First-principles data

## SiOCH model surface of methylated a-SiO₂ (2.8 Si-CH₃/nm², 1.4 OH/nm²), reaction O-H* + RuCpEt(CO)2 → O-Ru(C5H5)(CO)2* + C2H6 (RuCpEt(CO)2 = dicarbonyl(cyclopentadienyl)(ethyl)ruthenium) at a full inhibitor layer of bis(dimethylamino)dimethylsilane (bound by SiMe2(NMe2)2 + H* → SiC4H12N* + C2H7N; 0.7 per nm²), 1.45 nm² surface unit cell
HSE06-D3(BJ)//r2SCAN+rVV10 results
remark: not checked against measurements; an unconfirmed saddle; one patch of a glass that a learned potential made; the slab may have a lower form
transition-state energy (relative to the separated reactants): 1.64 eV
activation barrier (from the adsorbed state): 2.36 eV
shift of the transition-state energy by the inhibitor (inhibited less uninhibited surface, each at its best site): 0.84 eV

## a-Si₃N₄ with 4.3 NH₂/nm² and 4.3 NH/nm², reaction [C2H3O2]* + Hf(OiPr)4 → OiPr* + [C2H3O2]Hf(OiPr)3 (Hf(OiPr)4 = tetraisopropoxohafnium) at a full inhibitor layer of acetic acid (bound by AcOH + NH2* → C2H3O2* + NH3; 4.3 per nm²), 1.16 nm² surface unit cell
rev-vdW-DF2//r2SCAN+rVV10 results
remark: not checked against measurements; its edge-sharing tetrahedra may be unusually reactive; one patch of a glass that a learned potential made; the slab has a lower form
transition-state energy (relative to the separated reactants): 1.73 eV
reaction energy (from the separated reactants to the adsorbed products): 0.13 eV
reaction energy (from the separated reactants to the separated products): -0.37 eV